First-principles data

At the HSE06+D3 level, W2NbS5Cl (space group P-3m1) shows a computed band gap of 0.71 eV.
According to DD-r2SCANH, MgK2P2S6 (space group P2_1/c) has a computed band gap of 5.31 eV.
At the r2SCAN+rVV10 level, In23MnAs7TeSe24 (space group Cm) shows a computed band gap of 0.53 eV.
At the r2SCAN level, VGd4O4Se3 (space group P2/m) shows a computed band gap of 1.00 eV.